r²SCAN predicts that TaO(PO4) (space group P4/n) (at 600 K) has a frequency below which heat is carried in 100 nm grains (50%) of 107 cm-1 and a frequency below which heat is carried in 100 nm grains (90%) of 757 cm-1.
r2SCAN+rVV10 gives GaBr$_{2}$ (space group Pnna) a rms displacement along one axis at 298 K (Ga) of 0.200 Å and a rms displacement along one axis at 298 K (Br) of 0.184 Å.
r²SCAN predicts that La$_{11}$Y$_{5}$O$_{24}$ (space group C2) (remark: without LO-TO splitting) has a top optical phonon of 540 cm⁻¹.
HSE06+SOC gives hole carriers in alpha-PbO a Seebeck coefficient at 300 K (doping 1e+18 per cm³) of 615 μV/K, a Seebeck coefficient at 300 K (doping 1e+19 per cm³) of 417 μV/K, a Seebeck coefficient at 300 K (doping 1e+20 per cm³) of 218 μV/K and a Seebeck coefficient at 300 K (doping 1e+21 per cm³) of 50 μV/K.